ωB97M-V//ωB97X-D3(BJ) run on gaseous WF6(thf), name: hexafluoro(tetrahydrofuran)tungsten finished: W 5d share of the extra electron's orbital in the fragmented anion = 65 %, F 2p share of the extra electron's orbital in the fragmented anion = 28 %, share of the extra electron's orbital in the fragmented anion that lies outside the free atoms' occupied shells = 7 %, root-mean-square radius of the extra electron's orbital in the fragmented anion = 1.3 Å